At the HSE06 level, interstitial hydrogen near the interface between amorphous Y2O3 and the underlying amorphous SiO2 (3.8 Å deep in the amorphous Y2O3 measured from interface #1, number of bonds: 1 to O for charge +2 e, 3 to Y for charge -1 e) (remark: one site in one model; its depth differs with its charge; this method missed its lab check; includes rebonding) shows a configuration-coordinate difference ΔQ between the +1 and -1 charge states of 8.2 amu^½ Å.